DFT results

At the r2SCAN level, NaGeN (P63mc) shows a hydrogenic donor binding energy of 32.4 meV, a donor Bohr radius of 20.5 angstrom and a total (electronic + ionic) dielectric constant ε_0 for screening of a point charge of 10.8.